Crystal	Case	Theory	Remark	Core-level Si 2p binding-energy shift (relative to the mean line inside the Si without the defect) [eV]	Initial-state part of the Si 2p shift (relative to the mean line inside the Si without the defect) [eV]	Final-state (screening) part of the Si 2p shift (relative to the mean line inside the Si without the defect) [eV]
(001)Si/SiO2 structure at 1.5% equibiaxial compressive strain	Si atom (bonded to 4 Si at 2.33 to 2.34 Å; 2.6 Å from the defect's centre; 8.9 Å into the Si from the interface) at interstitial H (charge -1; 9.0 Å into the Si from the interface) in a stack	PBEsol ΔSCF on HSE06 geometries	atoms' shifts narrowly missed their lab check; one small model of the interface; the frozen core made Si's shifts 12% too large in test molecules	-0.48	-0.44	-0.04